Simulation summary

Calculations on α-PbO2-type TiO₂ (uniaxial [001] strain of +1.6%, laterally clamped) with DFT-PBE yield a wavenumber of the lowest-lying optical phonon at the Brillouin zone centre (negative if imaginary) of 116.6 cm⁻¹.

With PET-OMat-S (machine-learned potential), we obtain for monoclinic In₇AlP₆Sb₂ (Pm) a wavenumber of the lowest-lying optical phonon at the Brillouin zone centre (negative if imaginary) of 27.24 cm⁻¹.

With DFT (LDA), we obtain for CdCl2-type NiCl₂ ((0001) in-plane biaxial strain of -2%) a wavenumber of the lowest-lying optical phonon at the Brillouin zone centre (negative if imaginary) of 186.8 cm⁻¹.

With DFT-PBE, we obtain for trigonal Sn₃STe₂ (P3̄m1) (ε_[0001] = +2%, uniaxial) a wavenumber of the lowest-lying optical phonon at the Brillouin zone centre (negative if imaginary) of -65.93 cm⁻¹.

Calculations on RuCu (P-6m2) with SevenNet-l3i5 (machine-learned potential) yield a wavenumber of the lowest-lying optical phonon at the Brillouin zone centre (negative if imaginary) of 83.47 cm⁻¹.

With GFN1-xTB (tight binding), we obtain for a sheet of MoSSe (+1% in-plane biaxial strain) a wavenumber of the lowest-lying optical phonon at the Brillouin zone centre (negative if imaginary) of 172.2 cm⁻¹.

Calculations on orthorhombic In₂AlP₃ (Imm2) with DFT-PBEsol yield a wavenumber of the lowest-lying optical phonon at the Brillouin zone centre (negative if imaginary) of 66.95 cm⁻¹.

Calculations on orthorhombic InOBr (Pmmn) with PBE+D3(BJ) yield a wavenumber of the lowest-lying optical phonon at the Brillouin zone centre (negative if imaginary) of 49.51 cm⁻¹, a mean clamped-ion dielectric constant of 4.205 and a static refractive index n(0) averaged over directions of 2.050.

Calculations on monoclinic ZrPtS₄ (P2/m) (uniaxial [001] strain of +3%, laterally clamped) with PBE+D3(BJ) yield a wavenumber of the lowest-lying optical phonon at the Brillouin zone centre (negative if imaginary) of -120.5 cm⁻¹.

With GFN1-xTB (tight binding), we obtain for SnGe (F-43m) (-3% biaxial strain in the (001) plane) a wavenumber of the lowest-lying optical phonon at the Brillouin zone centre (negative if imaginary) of 234.6 cm⁻¹.

Calculations on cubic BaB₆ (Pm3̄m) with AM05 yield a wavenumber of the lowest-lying optical phonon at the Brillouin zone centre (negative if imaginary) of 182.4 cm⁻¹.

With SevenNet-l3i5 (machine-learned potential), we obtain for monoclinic In₃GaAlN₅ (Cm) a wavenumber of the lowest-lying optical phonon at the Brillouin zone centre (negative if imaginary) of 94.98 cm⁻¹.

Calculations on cubic Li₃Cu (Pm3̄m) with DFT-PBE yield a wavenumber of the lowest-lying optical phonon at the Brillouin zone centre (negative if imaginary) of 187.4 cm⁻¹.

With DFT-PBE, we obtain for HgZnS2 (R3m) (at 6 GPa) a wavenumber of the lowest-lying optical phonon at the Brillouin zone centre (negative if imaginary) of 28.19 cm⁻¹.

With PET-OMat-S (machine-learned potential), we obtain for monoclinic TaNb₂AsO₁₀ (Pm) a wavenumber of the lowest-lying optical phonon at the Brillouin zone centre (negative if imaginary) of 34.91 cm⁻¹.

With DFT-PBEsol, we obtain for rutile-type NiF₂ ((001) biaxial strain, ε_∥ = +1.6%, ε_⊥ = 0) a wavenumber of the lowest-lying optical phonon at the Brillouin zone centre (negative if imaginary) of 89.65 cm⁻¹.

Calculations on hexagonal RbPb₂PBr₂ (P6̄m2) ((0001) biaxial strain, ε_∥ = +2%, ε_⊥ = 0) with DFT-r2SCAN yield a wavenumber of the lowest-lying optical phonon at the Brillouin zone centre (negative if imaginary) of 27.83 cm⁻¹.

With DFT-PBEsol, we obtain for NaHgP (P4/nmm) a wavenumber of the lowest-lying optical phonon at the Brillouin zone centre (negative if imaginary) of -46.44 cm⁻¹.

Calculations on hexagonal ZrNbC₂ (P6̄m2) with DFT-PBE yield a wavenumber of the lowest-lying optical phonon at the Brillouin zone centre (negative if imaginary) of 89.31 cm⁻¹.

With r2SCAN+D3(BJ), we obtain for hexagonal MoSiC₂ (P6₃mc) ((0001) in-plane biaxial strain of +2%) a wavenumber of the lowest-lying optical phonon at the Brillouin zone centre (negative if imaginary) of 87.33 cm⁻¹.

Calculations on clausthalite (PbSe) ((111) biaxial strain, ε_∥ = +2%, ε_⊥ = 0) with PET-OMAD-S (machine-learned potential) yield a wavenumber of the lowest-lying optical phonon at the Brillouin zone centre (negative if imaginary) of 20.35 cm⁻¹.

With MACE-MPA-0 (machine-learned potential), we obtain for monoclinic TaRuO₄ (P2₁/c) a wavenumber of the lowest-lying optical phonon at the Brillouin zone centre (negative if imaginary) of -84.38 cm⁻¹.

Calculations on tetragonal InNbO₄ (P4̄m2) with DFT-PBEsol yield a wavenumber of the lowest-lying optical phonon at the Brillouin zone centre (negative if imaginary) of -58.63 cm⁻¹ and a mean clamped-ion dielectric constant of 6.601.

With DFT-PBEsol, we obtain for a sheet of ordered Hf₀.₅Zr₀.₅O₂ (-1% in-plane uniaxial strain perpendicular to the shortest lattice vector) a wavenumber of the lowest-lying optical phonon at the Brillouin zone centre (negative if imaginary) of 59.37 cm⁻¹.

With PET-OMat-S (machine-learned potential), we obtain for MoGeSi (I4mm) a wavenumber of the lowest-lying optical phonon at the Brillouin zone centre (negative if imaginary) of 185.7 cm⁻¹.

With PET-OMat-S (machine-learned potential), we obtain for SiPN3 (Amm2) a wavenumber of the lowest-lying optical phonon at the Brillouin zone centre (negative if imaginary) of 77.36 cm⁻¹.

With MACE-MPA-0+D3(BJ) (machine-learned potential), we obtain for trigonal SnZnO₂ (P3m1) a wavenumber of the lowest-lying optical phonon at the Brillouin zone centre (negative if imaginary) of -32.05 cm⁻¹.

Calculations on tetragonal Mg₇S₅Se₂ (I4̄m2) with DFT-PBEsol yield a wavenumber of the lowest-lying optical phonon at the Brillouin zone centre (negative if imaginary) of 45.58 cm⁻¹.

Calculations on tetragonal Pb₂ZrTiO₆ (P4mm) ((001) in-plane biaxial strain of -1.2%) with DFT-PBEsol yield a wavenumber of the lowest-lying optical phonon at the Brillouin zone centre (negative if imaginary) of 39.63 cm⁻¹.

With DFT-PBEsol, we obtain for NaPt2S3 (R-3m) a wavenumber of the lowest-lying optical phonon at the Brillouin zone centre (negative if imaginary) of 65.71 cm⁻¹.

With PET-OMat-S+D3(BJ) (machine-learned potential), we obtain for In3GaSe2S2 (P3m1) (-1% biaxial strain in the (0001) plane) a wavenumber of the lowest-lying optical phonon at the Brillouin zone centre (negative if imaginary) of 19.03 cm⁻¹.

With PET-MAD-S 1.6 (machine-learned potential), we obtain for monoclinic ordered Ge₀.₂₅Si₀.₇₅ (P2/m) ((001) in-plane biaxial strain of +1.6%) a wavenumber of the lowest-lying optical phonon at the Brillouin zone centre (negative if imaginary) of 88.92 cm⁻¹.